First-principles data

Crystal; Symmetry; Case; Theory; Formation energy per atom [eV per atom]
Cs5KSbAs; P3m1; 2 + 2 superlattice; r²SCAN; -0.47
RhMn3Ti4; P4/mmm; -; r²SCAN; -0.32
ordered ZrNbAl0.5Ga0.5; P4mm; 1 + 1 superlattice; GGA-PBEsol; -0.37
Nb2SiC; P63/mmc; -; RPA@r2SCAN; -0.61